Computed values

Crystal	Case	Functional	²⁷Al quadrupolar coupling constant [MHz]	EFG asymmetry parameter η	Spin-up minus spin-down electron count in the atom's Voronoi cell [electrons]	PAW-sphere s spin population of the atom [electrons]	Integrated p spin density inside the atomic PAW sphere [electrons]
AlN	Zr–Ti defect pair (Zr(Al)–Ti(Al)), charge +1, spin 1/2, about Cs symmetry, nucleus: Al with 4 N at 1.87 to 1.90 Å, 3.16 Å from the atom with the most spin, mean of 2 alike	DFT-HSE06	2.16	0.89	0.003	0.001	0.001